Calculated properties

When the reaction HfCp(NH)Cl3* + H* → HfCp(NH)Cl2* + HCl* on Hf/N-terminated HfN(100) is calculated with harmonic transition-state theory on rev-vdW-DF2 (remark: this method missed its lab check on barriers; only an estimate, as no saddle converged; a reactant or product has no intact minimum), the log10 of the forward rate constant in s⁻¹ at 200 °C, per site at unit coverages is -22.2, the log10 of the forward rate constant in s⁻¹ at 300 °C, per site at unit coverages is -15.9 and the log10 of the forward rate constant in s⁻¹ at 400 °C, per site at unit coverages is -11.5.